DFT results

| compound | symmetry | case | method | remark | result |
|---|---|---|---|---|---|
| β-Si3N4(0001) functionalized with NH2 at 6.0/nm² and NH at 6.0/nm² | - | band of the bend of NH bonded to Mo and N (mixed with the motion of the slab's own bonds; the lower in wavenumber of 2 such; 2 modes per cell) at the reacting site after the step N-MoF5* + N2H4 → N-MoF4(NHNH2)* + HF (earlier: MoF6 binds at N-H and loses F as HF; one surface proton had also moved), 1.5 nm² cell | DFT (PBEsol) | such values missed their lab check in r2SCAN+rVV10; the product may have lower forms; less sure, as it couples to atoms that were held | intensity-weighted band center in the harmonic approximation 673 1/cm |
| amorphous SiO2 with 4.1 OH per nm² | - | gain peak (mostly the O-H stretch of hydrogen-bonded OH bonded to Si; the lower in wavenumber of 2 such) in the infrared difference spectrum (after less before, reacting groups only, field normal to the surface, 20 cm-1 line width) of the step O-H* + SiMe3(NEt2) → O-SiMe2(NEt2)* + CH4, 1.5 nm² cell | r2SCAN+rVV10 | such values missed their lab check in r2SCAN+rVV10; one small patch, and a learned potential made the glass; the product may have lower forms | harmonic frequency ω 2834 1/cm |
| amorphous InGaZnO4 surface model (OH coverage = 6.9 nm⁻²) | - | band of the antisymmetric C-H stretch of CH3 bonded to Sn (6 modes per cell) at the reacting site before the step O-SnMe3* + H2O → O-SnMe2(OH)* + CH4 (earlier: SnMe4 binds at O-H and loses Me as CH4), 1.2 nm² cell | r2SCAN+rVV10 | such values missed their lab check in r2SCAN+rVV10; one small patch, and a learned potential made the glass | intensity-weighted band center in the harmonic approximation 3132 1/cm; band position with Morse anharmonic correction 3004 1/cm; harmonic frequency with H replaced by D 2319 1/cm |
| bare InP(110) surface | - | band of the torsion of CH3 bonded to N (mixed with the skeletal bend at N bonded to two C and In; skeletal bend at In bonded to N and three P; one mode per cell) at the reacting site after the step SiMe3(NMe2) → SiMe3* + NMe2*, 1.5 nm² cell | rev-vdW-DF2 | the product may have lower forms | harmonic frequency ω 301 1/cm |
| ferroelectric orthorhombic hafnium(IV) oxide | - | defect pair of Si at the Hf position and Sc at the Hf position, charge -1, C1 symmetry, local vibrational mode: the highest of 2 | r2SCAN meta-GGA | its lab check passed, but had no case like this; the structure may be metastable in r2SCAN | harmonic frequency ω 850 1/cm; harmonic LVM frequency ω with ³⁰Si instead of ²⁸Si as the defect Si atom 841 1/cm; harmonic vibrational frequency with ¹⁸O substituted for ¹⁶O at an O site 1.67 Å from the defect Si atom 839 1/cm |
| (0001)-oriented hexagonal La2O3 with a hydroxylated surface (OH coverage: 10.0 nm⁻²) | - | band of the O-H stretch of weakly hydrogen-bonded OH bonded to three La (one mode per cell) at the reacting site after the step O-H* + SiMe3(NMe2) → O-SiMe3* + HNMe2, 1.2 nm² cell | rev-vdW-DF2 | such values missed their lab check in r2SCAN+rVV10; one of several forms of this termination; the product may have lower forms | harmonic frequency ω 3660 1/cm |
| 4H-carborundum | - | Mg at the Si position, 4H polytype, charge 0, C3v symmetry, local vibrational mode: the 2nd highest of 3, mostly of atoms other than the defect's Mg, 2-fold degenerate, in a phonon gap | RPBE at r2SCAN's lattice | its lab check passed, but had no case like this | vibrational wavenumber in the harmonic approximation using a cell with 96 sites and a single k point 651 1/cm |
| wurtzite zinc monoxide | P63mc, No. 186 | defect pair of N at the O position and Ag at the Zn position, charge -1, C3v symmetry, local vibrational mode: the only one, 2-fold degenerate | r2SCAN meta-GGA | its lab check passed, but had no case like this | harmonic frequency ω 629 1/cm; ν̃_harm (¹⁴N → ¹⁵N at the defect's N) 612 1/cm |
| zinc-blende CdTe | F-43m | As on Te's site next to P on Te's site, charge +2, C1 symmetry, local vibrational mode: the 2nd highest of 5 found about its light atoms, mainly a stretch of Cd-P | PBEsol at r2SCAN's lattice | the defect has a further local mode, which wasn't calculated | vibrational wavenumber in the harmonic approximation using a cell with 64 sites and a single k point 310 1/cm |
| NH2/H-terminated Si(100)-(2×1) (one of each per dimer, all NH2 on the same side of the dimer row) | - | band of the twist of CH2 bonded to C and N (mixed with the wag of CH2 bonded to C and N; 3 modes per cell) at the reacting site after the step N-H* + Hf(NEtMe)4 → N-Hf(NEtMe)3* + HNEtMe, 1.2 nm² cell | r2SCAN+rVV10 | the product may have lower forms | intensity-weighted band center in the harmonic approximation 1325 1/cm |
| clean Si0.25Ge0.75(001)-2×1 | - | band of the Si-H stretch of SiH bonded to two Ge and Si (one mode per cell) at the reacting site after the step PH3(g) → PH2* + H* (at the two atoms of one dimer (bare Si and bare Si)), 2.5 nm² cell | rev-vdW-DF2 | the product may have lower forms | harmonic frequency ω 2078 1/cm |
| hydroxylated α-Al2O3(0001) with a bridging OH density of 15.3 nm⁻² | - | band of the O-H stretch of OH bonded to two Al (the lower in wavenumber of 2 such; one mode per cell) at the reacting site before the step Ru(chd)(CO)3 → Ru(chd)(CO)2* + CO (chd = 1,3-cyclohexadiene), 1.4 nm² cell | r2SCAN+rVV10 | such values missed their lab check in r2SCAN+rVV10 | harmonic frequency ω 3806 1/cm; band position with Morse anharmonic correction 3619 1/cm; harmonic frequency with H replaced by D 2769 1/cm |
| bare (111)-oriented Rh | - | band of the bend of CH bonded to two C and Ru (the 2nd highest in wavenumber of 6 such; one mode per cell) at the reacting site after the step RuCp2 → Ru(C5H5)* + C5H5*, 1.0 nm² cell | rev-vdW-DF2 | such values missed their lab check in r2SCAN+rVV10; the product may have lower forms | harmonic frequency ω 1237 1/cm |
| 2H-aluminium nitride | - | defect pair of a H interstitial defect and Ti at the Al position, charge -1, Cs symmetry, local vibrational mode: the highest of 3, mainly a stretch of Ti-H | r2SCAN meta-GGA | - | harmonic frequency ω 1855 1/cm; ω_harm (defect H → D) 1325 1/cm |
| C-type yttrium sesquioxide | - | defect pair of Si at the Y position and Ca at the Y position, charge 0, C1 symmetry, local vibrational mode: the highest of 4, mainly a stretch of O-Si | r2SCAN meta-GGA | its lab check passed, but had no case like this | harmonic frequency ω 805 1/cm; harmonic LVM frequency ω with ³⁰Si instead of ²⁸Si as the defect Si atom 793 1/cm; harmonic vibrational frequency with ¹⁸O substituted for ¹⁶O at an O site 1.67 Å from the defect Si atom 791 1/cm |
| bare (110)-oriented Mo | - | band of the umbrella of CH3 bonded to N (2 modes per cell) at the reacting site before the step NMe2* → NMe* + CH3* (earlier: NMe2 is adsorbed alone), 1.1 nm² cell | DFT (PBEsol) | such values missed their lab check in r2SCAN+rVV10 | intensity-weighted band center in the harmonic approximation 1382 1/cm |